ordered Ta0.5Nb0.5AsP (#8) was studied in PET-MAD-S 1.6 (machine-learned potential), where its bulk modulus equals 127 GPa.
Sn2GeSiO8 (C2) was studied in MACE-MPA-0 (machine-learned potential), where its bulk modulus equals 17 GPa.